Within RPBE on r²SCAN geometries, one impact of a neutral 50 eV Ar atom on α-quartz SiO2(0001) bearing 9.7 nm⁻² geminal silanols, OH-to-Cl exchanged at 9.7 nm⁻² (perpendicular incidence, target point 0.1 Å from the highest Si, line 1.31 Å from Cl lying 1.5 Å above the top and 0.10 Å from Si lying at the top, substrate at 0 K) (remark: not checked against measurements; one trajectory, not a mean) is found to have a net energy change of the relaxed slab plus any departed species at rest, relative to the pristine slab and the free projectile of 8.05 eV.
Within HSE06, a Zr substitutional on Hf paired with a C substitutional on O (ZrHf–CO) in monoclinic HfO2 (charge +3, spin 1/2, on the O site with 3 Hf at a mean 2.08 Å, about C1 symmetry, nucleus: O with 1 C at 1.38 Å, 1 Hf at 2.19 Å and 1 Zr at 2.22 Å, 1.38 Å from the atom with the most spin) is found to have a PAW-sphere p spin population of the atom of 0.077 electrons.